a mean-field microkinetic model on optB88-vdW//rev-vdW-DF2 (worse than guessing on published processes) gives thermal ALD of Ir on Ir(100) from IrCp(CO)2, then N2H4 (doses: 10 Pa for 2 s then 100 Pa for 10 s, with 5 s purges) (remark: this model missed its lab check; the precursor already loosens a ligand as it lands; the model has no sink for the precursor's carbon, so any that stays limits growth; no sign that the precursor is stable) a maximum ALD window temperature in a 50–400 °C scan of 400 °C. a mean-field microkinetic model on RPBE//rev-vdW-DF2 (worse than guessing on published processes) gives Ru thermal ALD on Ru(10$\bar{1}$5) with Ru(acac)2(CO)$_2$ as precursor and HCOOH as co-reactant (doses: 10 Pa for 2 s then 100 Pa for 10 s, with 5 s purges, acac: acetylacetonate) (remark: this model missed its lab check; every site acts as a step edge in the model; the model has no sink for the precursor's carbon, so any that stays limits growth; no sign that the precursor is stable) a maximum ALD window temperature in a 50–400 °C scan of 375 °C. a mean-field microkinetic model on rev-vdW-DF2 (worse than guessing on published processes) predicts that thermal ALD of Ni on Ni(111) from Ni(CH2CHCH2)2, then HI, then H2 (doses: 10 Pa for 2 s then 100 Pa for 10 s then 100 Pa for 10 s, with 5 s purges) (remark: this model missed its lab check; the model has no sink for the precursor's carbon, so any that stays limits growth; no sign that the precursor is stable; rests on which adsorbates are assumed to crowd each other; the precursor may go on decomposing, so the real window may end far lower; the film may be impure; by-products leave only because the model's crowding weakens their binding) has a maximum ALD window temperature in a 50–400 °C scan of 250 °C. a mean-field microkinetic model on r2SCAN+rVV10//rev-vdW-DF2 (worse than guessing on published processes) predicts that a two-step thermal ALD recipe for Rh on Rh(211) (Rh(EtCp)(chd) → O$_2$) (doses: 10 Pa for 2 s then 100 Pa for 10 s, with 5 s purges, chd: 1,3-cyclohexadiene) (remark: this model missed its lab check; every site acts as a step edge in the model; the precursor already loosens a ligand as it lands; the model has no sink for the precursor's carbon, so any that stays limits growth; no sign that the precursor is stable; crowding rests on a rough rule; saturation is unsure, as dense layers rebuild the surface; the slab's lower magnetic state isn't used) has a maximum ALD window temperature in a 50–400 °C scan of 400 °C.